First-principles data

Crystal, Case, Functional, Remark, "Core-level Hf 4f7/2 binding energy (from the vacuum level of the adsorbate-free surface, calibrated to one measured line) [eV]"
"hydroxylated monoclinic HfO2(-111), with 2.3 terminal OH and 2.3 bridging OH per nm²", "surface Hf atom (bonded to 6 O, and to F of the adsorbate; 1.6 Å below the adsorbate-free surface's top heavy atom; one of 2 alike) beside intact adsorbed BF3, coverage 0.76 per nm²", r²SCAN ΔSCF on r²SCAN+rVV10 geometries, "its lab check passed, but had no case like this; its calibration, in a metal, may not carry over; less sure for a transition metal in a compound", 21.74